DFT results

We ran r2SCAN+rVV10 on an unsupported 6-cation-layer (001) slab cleaved from ferroelectric o-HfO₂ (Pca21) (biaxially strained by -3%, bare surfaces, polar axis [001], surface polarity assigned as cut) (remark: not checked against measurements) and found that its σ11 for bulk material strained to match the film (axis 1 along the 4.86 Å in-plane cell edge, tension positive) is -16.14 GPa, its bulk stress σyy at the same strain (y in-plane and perpendicular to the 4.86 Å cell edge, tension positive) is -17.71 GPa and its in-plane shear stress along the 4.86 Å cell axis (absolute value, bulk reference at the same strain) is 0.03 GPa.